Calculated properties

[LDA] AA-stacked bilayer 1T-MgCl2, sites lettered from the bottom, anions in capitals (remark: not checked against measurements): interlayer spacing between the facing atomic planes = 2.964 Å, interlayer shear mode of rigid layers = 20.6 cm-1, interlayer breathing mode of rigid layers = 43.4 cm-1